monoclinic HfO2 in P2_1/c, F_{O}, at the O site with 3 Hf neighbors (average distance 2.08 Å), spin moment 1 μB in the 0 charge state and 0 μB in the -1 charge state
functional: HSE06
(-1/0) defect level above the top of the valence band: 5.66 eV
(-1/0) defect level below the bottom of the conduction band: 0.06 eV

4H-SiC in P6_3mc, Bi_{C}, site 2b, first coordination shell 4 × Si, average site–Si distance 1.88 Å
functional: HSE06
remark: a less sure level; spin-orbit coupling matters here, and is left out; a charge may not be stable; the host's gap may be too narrow; this method missed its lab check
(+1/+2) defect level above the top of the valence band: 0.05 eV
(+1/+2) defect level below the bottom of the conduction band: 3.08 eV